Compound & Space group & Case & Method & Remark & Result \\
\hline
orthorhombic Ru$_2$MoNb$_3$ & Cmmm, no. 65 & (100) facet, film 8.9 angstroms in thickness & HISS & - & calculated energy gap 0.00 eV \\
orthorhombic AuBaGe$_2$ & Cmcm, no. 63 & (001) facet, film 8.9 angstroms in thickness & TASK & - & E$_{vac}$ − E$_F$ 2.99 eV \\
In4Se3S & Pm & - & HISS & - & calculated energy gap 1.67 eV \\
tetragonal NiCo$_2$Fe & P4mm, no. 99 & - & hybrid DFT (HSE06) & - & net magnetic moment μ 1.87 μB per atom \\
tetragonal InPt$_8$ & I4/mmm, no. 139 & - & DFT-PBEsol & - & atomic volume 15.4 Å³ per atom \\
tetragonal In$_4$ZrHf$_2$ & P4/mbm, no. 127 & - & PET-MAD-S 1.6 (machine-learned potential) & - & second-order elastic constant C$_{44}$ 37.82 GPa; maximum zone-centre vibrational frequency of the computational cell 183.2 1/cm; alloy formation enthalpy from the P4/mbm parent compounds Hf$_3$In$_4$ and Zr$_3$In$_4$ 6.296 meV/atom; Hill-averaged Poisson ratio 0.269; longitudinal wave speed c$_L$ in a polycrystal 3.919 km s⁻¹; S-wave velocity of the polycrystalline material 2.204 km s⁻¹ \\
Be2Si2As3P & Pm & - & hybrid DFT (HSE06) & - & atomic volume 18.3 Å³ per atom \\
TaWMoP3 & Pmm2 & neutral Ta vacancy (site 1 of 2), 48-atom cell, from the pure elements & DFT (r2SCAN) & - & E$_f$ 3.06 eV \\
rhombohedral Sn$_4$AuNi$_2$ & R$\bar{3}$m, no. 166 & Li substitutional on Au, on 1 of 4 sublattice sites & r²SCAN+SOC & - & D(E) averaged from about 0.4 eV below to about 0.4 eV above E$_F$ 0.352 states/eV per atom \\
orthorhombic Pd$_7$Fe$_2$ & Fmmm, no. 69 & (001) facet, film 11.6 angstroms in thickness & DFT-PBEsol & - & net magnetic moment μ 0.99 μB per atom \\
tetragonal CuNi$_2$Mn & I4/mmm, no. 139 & (100) facet, film 7.2 angstroms in thickness & hybrid DFT (HSE06) & - & D(E) averaged from about 0.2 eV below to about 0.2 eV above E$_F$ 0.314 states/eV per atom; DOS spin polarization near E$_F$ -30.88 %; largest local spin magnetic moment μ$_{spin}$ 4.229 Bohr magnetons \\
Bi2Te3-type indium(III) telluride & - & isolated sheet, 2L & r²SCAN+D3(BJ) & - & D(E) averaged from about 0.2 eV below to about 0.2 eV above E$_F$ 0.314 states/eV per atom \\
orthorhombic Ga$_6$AlInSb$_8$ & Fmm2, no. 42 & large pair separation & DFT (r2SCAN) & - & pairwise interaction energy ΔE$_{int}$ (positive = repulsive) -0.001 eV \\
tetragonal Ru$_2$Ti$_3$ & P4/mmm, no. 123 & - & DFT (r2SCAN) & - & D(E) averaged from about 0.4 eV below to about 0.4 eV above E$_F$ 0.552 states/eV per atom \\
cubic AlCuIrTi & F$\bar{4}$3m, no. 216 & (110) facet, film 10.7 angstroms in thickness & DFT (r2SCAN) & - & calculated energy gap 0.00 eV \\
hexagonal IrLi$_2$Si$_3$ & P6$_3$/mmc, no. 194 & (10$\bar{1}$0) facet, film 8.6 angstroms in thickness & HSE12 & - & D(E) averaged from about 0.2 eV below to about 0.2 eV above E$_F$ 0.141 states/eV per atom \\
monoclinic Mn$_7$BiO$_{12}$ & Cm, no. 8 & neutral Mn vacancy (site 3 of 5), 40-site supercell, all Δμ = 0 relative to the elemental phases & DFT (LDA) & doubtful: it includes the strain energy of another functional's geometry & E$_f$ 3.27 eV \\
cubic SnSc$_3$O & Pm$\bar{3}$m, no. 221 & - & AM05 & - & D(E) averaged from about 0.4 eV below to about 0.4 eV above E$_F$ 0.970 states/eV per atom \\
orthorhombic ReMo$_3$S$_6$Te$_2$ & Pmm2, no. 25 & neutral Te self-interstitial, 24-atom supercell & DFT (LDA) & - & D(E) averaged from about 0.4 eV below to about 0.4 eV above E$_F$ 0.212 states/eV per atom \\
chalcopyrite ZnGeP2 & I-42d & Rh substituting for Ge, 1 in 10 & rVV10 & doubtful: the moment doesn't fit the electron count, so bands are partly filled on this k-mesh & net μ$_{spin}$ per cell 0.543 Bohr magnetons; largest local spin magnetic moment μ$_{spin}$ 0.173 Bohr magnetons \\
Ba2GaSnP & P-1 & - & DFT-PBEsol & - & calculated E$_{gap}$ (HOMO-LUMO) 0.000 eV \\
tetragonal Ba$_4$PBiO & I4mm, no. 107 & (100) facet, film 10.2 angstroms in thickness & hybrid DFT (HSE06) & - & calculated E$_g$^dir 0.708 eV \\
monoclinic Sc$_6$Te$_2$Se & C2/m, no. 12 & neutral Se self-interstitial, 27-site supercell, all Δμ = 0 relative to the elemental phases & DFT (r2SCAN) & - & E$_f$ -1.32 eV \\
monoclinic Zr$_2$Hf$_3$S$_2$Se$_8$ & Cm, no. 8 & isolated sheet, 2L & HSE06+D3(BJ) & - & calculated E$_g$^dir 1.324 eV; hole effective mass (harmonic mean over directions) 0.208 mₑ \\
orthorhombic FeAg$_2$GeSe$_4$ & Pmn2$_1$, no. 31 & neutral Se vacancy (site 3 of 3), 32-atom supercell & DFT (r2SCAN) & - & net μ$_{spin}$ per cell 0.004 Bohr magnetons; largest local spin magnetic moment μ$_{spin}$ 3.359 Bohr magnetons \\
tetragonal Ga$_2$Co$_3$Fe & P4/mmm, no. 123 & (101) facet, film 8.1 angstroms in thickness & DFT-PBEsol & - & net magnetic moment μ 0.83 μB per atom \\
tetragonal GaZn$_2$LiSe$_4$ & I$\bar{4}$2m, no. 121 & - & MACE-MPA-0 (machine-learned potential) & - & atomic volume 23.8 Å³ per atom \\
Y2ZrSb3 & I4/mmm & - & DFT-PBEsol & - & lowest zone-center optical phonon frequency (negative if imaginary) 54.36 1/cm \\
Ta2Ru3Al & P4/mmm & (110) surface, 8.8 Å film & hybrid DFT (HSE06) & doubtful: it includes the strain energy of another functional's geometry & surface energy γ 2.32 J/m² \\
orthorhombic Ir$_5$V$_3$ & Amm2, no. 38 & - & DFT (r2SCAN) & - & calculated energy gap 0.00 eV \\
monoclinic NiPd$_2$Te$_4$ & C2/m, no. 12 & (110) facet, film 7.6 angstroms in thickness & BLYP & - & D(E) averaged from about 0.2 eV below to about 0.2 eV above E$_F$ 0.485 states/eV per atom \\
Sc4AlInSi4 & P4/m & - & AM05 & doubtful: it includes the strain energy of another functional's geometry & E$_{form}$ -0.72 eV atom⁻¹ \\